Simulation summary

Mg4K4Sb3P (I4mm, tetragonal)
functional: PET-OMAD-S (machine-learned potential)
bulk modulus K: 23 GPa

Li8Se3O (Pm-3m, cubic)
functional: PBEsol
bulk modulus K: 41 GPa